Simulation summary

Calculations on Ba2ZnSi (P21/m) with r²SCAN yield a V$_{zz}$(Zn) of 11.9 ×10²¹ V/m², an asymmetry parameter of the electric field gradient at Zn of 0.04, a Zn NQCC (absolute value) of 35.2 MHz, a highest Zn NQR frequency of 10.5 MHz, a V$_{zz}$(Si) of -1.28 ×10²¹ V/m² and an asymmetry parameter of the electric field gradient at Si of 0.29.